DFT results

Compound, Symmetry, Functional, V/N [Å3/atom]
Al2GaB3N6, P31m, PET-OMat-S (machine-learned potential), 8.5
Ga1 La1 Se2, Pmc2₁, r2SCAN meta-GGA, 25.0